DFT results

Task: estimate the DFT-r2SCAN result for an O vacancy (charge +1; the missing O was bonded to 2 Ga and 2 Zn; nearest metals Ga at 1.6 Å, Zn at 1.9 Å, Zn at 2.4 Å, Ga at 2.4 Å and Zn at 3.5 Å) in non-crystalline InGaZnO4 (remark: not checked against measurements; a learned potential made the glass; this form is never the stable one in HSE06).
Answer: second-moment width √M2 of the full In, Ga and H ESR hyperfine envelope 44.0 mT, overall ESR hyperfine broadening from In, Ga and H nuclei (standard deviation σ, single dominant nucleus excluded) 3.9 mT and spin delocalization (participation ratio, fraction of the ~170-atom cell) 0.051

Task: estimate the LAK on r2SCAN geometries result for an O vacancy holding one H (charge 0; as H on metal; the missing O was bonded to 1 Ga and 3 Zn; nearest metals Ga at 1.8 Å, Zn at 1.9 Å, Zn at 2.4 Å, Zn at 2.7 Å and Ga at 2.9 Å) in amorphous In-Ga-Zn-O (In:Ga:Zn = 1:3:6) (remark: not checked against measurements; a learned potential made the glass; it may ionize in a larger cell; this form is never the stable one in HSE06).
Answer: second-moment width √M2 of the full In, Ga and H ESR hyperfine envelope 67.8 mT, overall ESR hyperfine broadening from In, Ga and H nuclei (standard deviation σ, single dominant nucleus excluded) 41.0 mT and spin delocalization (participation ratio, fraction of the ~150-atom cell) 0.059

Task: estimate the HSE06 on r2SCAN geometries result for an O vacancy (charge +1; the missing O was bonded to 3 In; nearest metals In at 2.1 Å, In at 2.1 Å, In at 2.1 Å, Ga at 3.5 Å and In at 3.8 Å) in amorphous In-Ga-Zn-O (In:Ga:Zn = 3:1:1) (remark: not checked against measurements; a learned potential made the glass; this form is never the stable one in HSE06).
Answer: second-moment width √M2 of the full In, Ga and H ESR hyperfine envelope 163.0 mT, overall ESR hyperfine broadening from In, Ga and H nuclei (standard deviation σ, single dominant nucleus excluded) 98.9 mT and spin delocalization (participation ratio, fraction of the ~170-atom cell) 0.069

Q: What does HSE06 on r2SCAN geometries give for an O vacancy (charge +1; the missing O was bonded to 2 Ga and 1 Zn; nearest metals Ga at 1.6 Å, Ga at 1.9 Å, Zn at 2.1 Å, Zn at 3.0 Å and In at 3.2 Å) in amorphous In-Ga-Zn-O (In:Ga:Zn = 2:1:2) (remark: not checked against measurements; a learned potential made the glass; this form is never the stable one in HSE06)?
A: The second-moment width √M2 of the full In, Ga and H ESR hyperfine envelope is 41.6 mT, the overall ESR hyperfine broadening from In, Ga and H nuclei (standard deviation σ, single dominant nucleus excluded) is 14.5 mT and the spin delocalization (participation ratio, fraction of the ~160-atom cell) is 0.060.